Compound & Case & Theory & Remark & Result \\
\hline
low-density a-InGaZnO$_{4}$ (ρ = 5.24 g/cm³) & Zn atom (bonded to 5 O; 3.23 Å from the defect) at an O vacancy holding one H (charge -1; as H on metal; the missing O was bonded to 2 Ga and 2 Zn; nearest metals Ga at 1.8 Å, Zn at 2.5 Å, Ga at 2.9 Å, In at 3.3 Å and Zn at 3.5 Å) & r2SCAN & such values missed their lab check; a learned potential made the glass; it may ionize in a larger cell; metals trap two of the electrons, and in HSE06 such forms are almost never as stable as charge +1; includes a lasting rearrangement of the glass & QCC C_Q for Zn-67 13.9 MHz; electric field gradient asymmetry parameter 0.35 \\
indium zinc oxide (amorphous, 1 In per 5 Zn) & Zn atom (bonded to 4 O at 1.90 to 2.02 Å), quenched, defect-free, sample ID 2 & HSE06 on r²SCAN geometries & such values missed their lab check; a learned potential made the glass & QCC C_Q for Zn-67 19.8 MHz \\
amorphous indium gallium zinc oxide with an atomic ratio of In:Ga:Zn = 1:3:6 & Zn atom (bonded to 4 O; 3.41 Å from the defect) at an O vacancy (charge +2; the missing O was bonded to 1 In and 2 Zn; nearest metals In at 2.1 Å, Zn at 2.3 Å, Zn at 3.0 Å, Ga at 3.3 Å and Zn at 3.4 Å) & r2SCAN & such values missed their lab check; a learned potential made the glass & QCC C_Q for Zn-67 35.4 MHz; electric field gradient asymmetry parameter 0.28 \\
amorphous indium gallium zinc oxide with an atomic ratio of In:Ga:Zn = 1:1:4 & Zn atom (bonded to 4 O at 1.96 to 2.05 Å) (the higher in coupling of 2 such), quenched, defect-free, sample ID 4 & r²SCAN with semicore states & such values missed their lab check; a learned potential made the glass & QCC C_Q for Zn-67 26.8 MHz \\
indium zinc oxide (amorphous, 1 In per 3 Zn) & Zn atom (bonded to 5 O at 1.98 to 2.43 Å), quenched, defect-free, sample ID 3 & r²SCAN with semicore states & such values missed their lab check; a learned potential made the glass & QCC C_Q for Zn-67 -21.3 MHz \\
amorphous indium gallium zinc oxide with an atomic ratio of In:Ga:Zn = 2:1:2 & Zn atom (bonded to 4 O at 1.91 to 2.01 Å), quenched, defect-free, sample ID 2 & LAK on r²SCAN geometries & such values missed their lab check; a learned potential made the glass & QCC C_Q for Zn-67 22.2 MHz \\
indium zinc oxide (amorphous, 5 In per 1 Zn) & Zn atom (bonded to 5 O at 1.99 to 2.25 Å), quenched, defect-free, sample ID 2 & HSE06 on r²SCAN geometries & such values missed their lab check; a learned potential made the glass & QCC C_Q for Zn-67 21.6 MHz \\